optB86b-vdW gives IrPdSi$_2$(110) surface (space group P2$_1$/m) (8.8 Å film) an E$_{vac}$ − E$_F$ of 4.88 eV.
B3LYP predicts that substitutional Sb on the Sc site in yttrium orthoscandate (space group Pnma) (1 in 8) has a computed largest eigenvalue gap in the neighborhood of the Fermi level of 3.861 eV and a computed occupied-unoccupied gap of 3.861 eV. Measurements on YScO3 (phase not stated) find a band gap of 5.8 eV (film, co-sputtered on Ge).
HSE06 predicts that the (001) surface of Au3Sn2Ge2 (space group C2/m) (12.5 Å film) has an E$_{vac}$ − E$_F$ of 4.43 eV.
PBEsol gives Sc3Hf4Zr4 (space group Immm) an average volume per atom of 22.1 Å³ per atom.
r2SCAN predicts that Ga$_6$AlAs$_7$ (space group R3) has a cell length a of 10.61 Å and a cell length c of 9.818 Å.
HSE06 gives WCoNi (space group C2) a computed electronic band gap of 0.00 eV.
HSE06 predicts that the (100) surface of CoAl2TeO8 (space group Cmmm) (9.2 Å film) (remark: doubtful) has an EA of 6.58 eV.
HSE06 predicts that MnMoP$_2$ (space group P6$_3$/mmc) has a magnetization M of 0.64 Bohr magnetons per atom.